Calculated properties

formula  case  functional  remark  result
unsupported 3-cation-layer Hf0.5Zr0.5O2 (112) slab cleaved from the tetragonal P42/nmc phase  indexed on a 3.6 × 3.6 × 5.2 Å cell, Hf and Zr in alternate planes, bare, held to its symmetry  one-shot HSE06 on r2SCAN+rVV10 orbitals and geometries  not checked against measurements; keeps its phase only while its symmetry is held; the k-mesh can miss a band edge  E_vac − E_CBM(bulk) averaged over both faces 1.23 eV
freestanding (100)-oriented nonpolar Pbcn HfO2 thin film with a thickness of 6 cation layers  indexed on a 4.9 × 5.7 × 5.2 Å cell, with 1 × (O replaced by 2 F) on each face per 30 Å² cell  HSE06 on r2SCAN+rVV10 geometries  not checked against measurements; the k-mesh can miss a band edge  E_vac − E_CBM(bulk) averaged over both faces 3.17 eV
polar o-phase (Pca21) ZrO2 (100) film with 6 layers of metal ions and vacuum on both sides  polar axis c, with 1 NH3 taken up on each face per 26 Å² cell  one-shot HSE06 on r2SCAN+rVV10 orbitals and geometries  not checked against measurements; sensitive to the arrangement of H; the k-mesh can miss a band edge  E_vac − E_CBM(bulk) averaged over both faces 1.83 eV
unsupported (100) nanosheet of 4 cation layers taken from the Pbcn polymorph of GeO2 (isostructural with α-PbO2)  indexed on a 4.3 × 5.3 × 4.8 Å cell, bare  one-shot HSE06 on r2SCAN+rVV10 orbitals and geometries  not checked against measurements; the k-mesh can miss a band edge  E_vac − E_CBM(bulk) averaged over both faces 6.14 eV
free-standing wurtzite (P6_3mc) GaN(10-10) slab with 6 cation layers  2×1 cell, with 2 H2O taken up on each face per 33 Å² cell  r2SCAN+rVV10  not checked against measurements; sensitive to the arrangement of H; the k-mesh can miss a band edge  E_vac − E_CBM(bulk) averaged over both faces 4.15 eV
brookite TiO2(001) (Pbca, free-standing slab, 6 cation layers)  indexed on a 9.2 × 5.4 × 5.1 Å cell, with 2 × (O added as a peroxide) on each face per 50 Å² cell  one-shot HSE06 on r2SCAN+rVV10 orbitals and geometries  not checked against measurements; one-shot gaps come out too wide in this compound; the k-mesh can miss a band edge  depth of the bulk conduction band minimum below the higher of the two surface vacuum levels 4.19 eV; EA (bulk band edge, lower-vacuum-level surface) 4.11 eV
a free-standing (100) film of 6 cation layers cut from β (C2/m) Ga2O3  indexed on a 12.2 × 3.0 × 5.8 Å cell, at -2% biaxial strain, bare  one-shot HSE06 on r2SCAN+rVV10 orbitals and geometries  not checked against measurements; the k-mesh can miss a band edge  E_vac − E_CBM(bulk) averaged over both faces 4.01 eV
10-cation-layer free-standing (110) slab of NaCl-type MgO (Fm-3m)  2×2 cell, with 7 H2O taken up on each face per 50 Å² cell  one-shot HSE06 on r2SCAN+rVV10 orbitals and geometries  not checked against measurements; some molecules are loosely bound and turn easily; sensitive to the arrangement of H; the k-mesh can miss a band edge  E_vac − E_CBM(bulk) averaged over both faces 1.31 eV
free-standing Al2O3(001) (θ parent phase, C2/m, thickness of 6 cation layers)  indexed on a 11.8 × 2.9 × 5.6 Å cell, 2×1 cell, with 2 × (O replaced by NH) on each face per 34 Å² cell  one-shot HSE06 on r2SCAN+rVV10 orbitals and geometries  not checked against measurements; sensitive to the arrangement of H; the k-mesh can miss a band edge  E_vac − E_CBM(bulk) averaged over both faces 1.16 eV
free-standing wurtzite (P6_3mc) AlN(0001) slab with 7 cation layers  2×2 cell, with 3 × (OH⁻ added on the positive face and H⁺ added on the negative face) per 33 Å² cell  one-shot HSE06 on r2SCAN+rVV10 orbitals and geometries  not checked against measurements; sensitive to the arrangement of H; the k-mesh can miss a band edge  depth of the bulk conduction band minimum below the vacuum level of the positive polar face 0.97 eV; bulk-based EA of the negatively polarized surface -0.91 eV